S_O-Ca_Hf in monoclinic HfO₂ in P2₁/c (charge +1, spin 1/2, on the O site with 3 Hf at a mean 2.08 Å, about C1 symmetry, nucleus: O with 1 S at 1.64 Å, 2 Hf at 2.19 to 2.26 Å and 1 Ca at 2.38 Å, 1.64 Å from the atom with the most spin) was studied in HSE06 (remark: this charge is never the stable one), where its p-projected spin magnetization within the atom's PAW sphere equals 0.115 electrons.